Computed values

At the r2SCAN on HSE06 geometries level, Pd on Ga's site in wurtzite GaN [P63mc] (charge -1, spin 1, about Cs symmetry, nucleus: Ga with 4 N at 1.91 to 1.95 Å, 3.19 Å from the atom with the most spin) (remark: the isotropic part lacks core polarization; in a test radical the isotropic part was over 25% off the all-electron value) shows a ⁶⁹Ga isotropic hyperfine coupling of -12.7 MHz and a ⁶⁹Ga anisotropic hyperfine parameter b (A∥ = a + 2b) of 1.04 MHz.

At the RPBE ΔSCF on r2SCAN+rVV10 geometries level, a C atom (in C14H17Ru; bonded to H, 2 C and Ru, and to Ta of the surface) of reacted Ru(EtCp)2 (split into C14H17Ru (on Ta) and H (on Ta)) on clean Ta(110) surface (coverage 0.81 × 10¹⁴ cm⁻²) (remark: its lab check passed, but had no case like this; other products may be lower) shows a BE(C 1s) relative to the Fermi edge with single-line experimental calibration of 284.70 eV.